Q: What does PBEsol+DMFT give for a sheet of RuTlOCl4 (C2/m) (2 layers)?
A: The largest lasting moment of a d shell in the paramagnet is 0.137 μB, the largest instantaneous moment of a d shell is 1.598 μB and the mass enhancement of the quasiparticles is 1.109.

Q: What does HSE12s give for Al4InAs3Sb2 (Imm2)?
A: The computed smallest direct gap is 1.591 eV.